formula	space group	case	theory	energy relative to the unstrained cell [meV/atom]	mean in-plane stress, positive in tension [GPa]
dolomite CaMgC2O6	R-3	-3% biaxial strain in the (0001) plane, other dimensions held	DFT-PBEsol	19.07	-9.657